Sc2Fe2RuAl in Cmcm, (011) surface
functional: DFT-r2SCAN
E_vac − EF: 3.47 eV

(110)-oriented MnIr2 surface in Cmcm
functional: DFT-r2SCAN
E_vac − EF: 4.34 eV